Simulation summary

Task: estimate the DFT (r2SCAN) result for L21 Rh2MnSn.
Answer: bulk modulus B 187 GPa